formula & space group & case & method & atomic volume [Å^3/atom] \\
\hline
monoclinic ordered AgTaSe2.5S0.5 & Cm & +2% uniaxial strain along [010] & PET-OMAD-S (machine-learned potential) & 20.3 \\